1. gallium nitride, Li_i–Mn_Ga complex, charge 0, spin 5/2, about Cs symmetry, nucleus: Ga with 4 N at 1.91 to 1.97 Å, 3.04 Å from the atom with the most spin: DD-PBE0 on HSE06 geometries (remark: the sign means little, as η is near 1) e²qQ/h for ⁶⁹Ga -6.39 MHz
2. β-Ga2O3 (C2/m), Be on Ga's site next to Sn on Ga's site, charge +1, spin 1/2, on the Ga site with 4 O at a mean 1.84 Å and the Ga site with 6 O at a mean 2.00 Å, about Cs symmetry, nucleus: Ga with 4 O at 1.83 to 1.88 Å, 3.36 Å from the atom with the most spin, mean of 2 alike: DD-PBE0 on HSE06 geometries e²qQ/h for ⁶⁹Ga 21.3 MHz, spin density integrated over the atom's Voronoi cell 0.000 electrons